Calculated properties

At the ωB97M-V//ωB97X-D3(BJ) level, gaseous Ru(NH3) (name: ammineruthenium) (remark: a ground state's spin is unsure) shows a Ru 5s character of the vertically ionized orbital of 85 %, a contribution from outside the free atoms' occupied shells to the orbital emptied by vertical ionisation of 5 % and a r_rms of the orbital vacated on vertical ionisation of 2.1 Å.